Simulation summary

Within MACE-MPA-0 (machine-learned potential), Sc2Zr2O7 (Fd-3m) is found to have a V/N of 12.5 Å^3/atom. Ba2SrBi2 (P-3m1) was studied in vdW-DF2 (remark: doubtful: the gap is so narrow that the bands may be crossed or inverted), where its calculated electronic band gap equals 0.11 eV. AsBr5Cs2 (I4mm, no. 107) was studied in r²SCAN+D3(BJ), where its ε_s equals 6.9. Within rSCAN, AlMnPtRh (F-43m, no. 216) is found to have a magnetic moment of 1.23 μ_B/atom. Al2FH5 (C2, no. 5) was studied in PET-OMAD-S (machine-learned potential), where its S-wave velocity of the polycrystalline material equals 4.821 km/s and its Debye temperature from elastic constants equals 754.9 K. Within hybrid DFT (HSE06), AgBiOSe (P4/nmm, no. 129) (-1.5% biaxial strain in the (110) plane) is found to have a lowest ω_opt(Γ) (< 0 if imaginary) of 21.85 cm-1. Within DFT (PBEsol), H5InRb2 (I4mm, no. 107) is found to have an ε_s of 6.6. Ba2Ca4HfO8 (I4/mmm, no. 139) was studied in MACE-MPA-0 (machine-learned potential) (remark: doubtful: the cell and its end members may not have kept one structure), where its ΔE_mix vs. Fm-3m Ba6HfO8 and Fm-3m Ca6HfO8 equals 144.5 meV per atom. C5Ta6 (C2/m, no. 12) was studied in PET-OMAD-S (machine-learned potential), where its lowest ω_opt(Γ) (< 0 if imaginary) equals 123.8 cm-1. MoN2F4 (P-1) (+1.6% uniaxial strain along [100], other dimensions held) was studied in rVV10, where its magnetic moment equals 0.29 μ_B/atom. cadmium diarsenide (CdAs2) (I4122, no. 98) (-2% biaxial strain in the (001) plane) was studied in PBE0, where its calculated electronic band gap equals 1.36 eV. Experiment gives unstrained CdAs2 (I4122) a band gap of 1.0 eV (approximate value, crystalline). Within PET-MAD-S 1.6 (machine-learned potential), Ga2IrRu (P4/mmm, no. 123) (remark: without LO-TO splitting) is found to have a highest Γ-point phonon frequency of 239 cm-1. Al2WZn (I-4m2, no. 119) (+2% biaxial strain in the (001) plane) was studied in PET-OMat-S (machine-learned potential), where its strain-induced change in total energy equals 10.86 meV per atom and its ⟨σ_∥⟩ (tension positive) equals 5.509 GPa. iron monosilicide (FeSi) (Pm-3m, no. 221) was studied in WC (remark: doubtful: the average over energy may be far from the value at the Fermi level itself, and can even change the other way), where its DOS within ~0.4 eV of E_F equals 0.491 states/eV per atom. osbornite (titanium nitride) (+2% biaxial strain in the (111) plane) was studied in GW (G0W0 from PBEsol), where its calculated electronic band gap equals 0.00 eV. In the lab, unstrained TiN (rock-salt (B1), Fm-3m) shows a band gap of 0 eV (a metal, no gap). Within DFT (r2SCAN), AuH2Li (R-3m, no. 166) (+3% uniaxial strain along [0001]) is found to have a strain-induced change in total energy of 2.409 meV per atom and a σ (uniaxial, tension positive) of 2.589 GPa.